First-principles data

According to r2SCAN ΔSCF on r2SCAN+rVV10 geometries, an O atom (in CHO2; bonded to C, and to Hf of the surface; one of 2 alike) of reacted HCOOH (split into CHO2 (on Hf) and H (on O)) on a-HfO2 (6.7 OH/nm²) (adsorbate coverage of 0.84 per nm²) (remark: its lab check passed, but had no case like this; one small patch, and a learned potential made the glass; other products may be lower) has a core-level O 1s binding energy (from the vacuum level of the adsorbate-free surface, calibrated to one measured line) of 536.32 eV, a core-level O 1s binding-energy shift (relative to the substrate's own line) of 1.97 eV, an initial-state part of the O 1s shift (relative to the substrate's own line) of 0.90 eV and a final-state (screening) part of the O 1s shift (relative to the substrate's own line) of 1.07 eV.

At the PBEsol ΔSCF on r2SCAN+rVV10 geometries level, a surface O atom (bonded to Si, and to Hf of the adsorbate; 0.1 Å above the adsorbate-free surface's top heavy atom) beside the adsorbed product of the step O-Hf(MeCp)2(OMe)* + H2O + H2O → O-Hf(MeCp)2(OH)* + MeOH + H2O (earlier: Hf(MeCp)2Me(OMe) binds at O-H and loses Me as CH4) on SiO2(101) (α-cristobalite, single SiOH: 4.9 nm⁻²) (adsorbate coverage of 0.61 per nm²) (remark: its lab check passed, but had no case like this; the product may have lower forms) shows a core-level O 1s binding energy (from the vacuum level of the adsorbate-free surface, calibrated to one measured line) of 536.55 eV and a core-level O 1s binding-energy shift (relative to the substrate's own line) of -1.39 eV.

According to PBEsol ΔSCF on r2SCAN+rVV10 geometries, a surface O atom (bonded to H and Al, and to Si of the adsorbate; 0.2 Å below the adsorbate-free surface's top heavy atom) beside intact adsorbed SiH2Cl2 on a-Al2O3 (7.2 OH/nm²) (adsorbate coverage of 0.90 per nm²) (remark: its lab check passed, but had no case like this; one small patch, and a learned potential made the glass; the surface is metastable, as it has a lower form; a bond of the surface opens) has a core-level O 1s binding energy (from the vacuum level of the adsorbate-free surface, calibrated to one measured line) of 538.32 eV and a core-level O 1s binding-energy shift (relative to the substrate's own line) of 2.28 eV.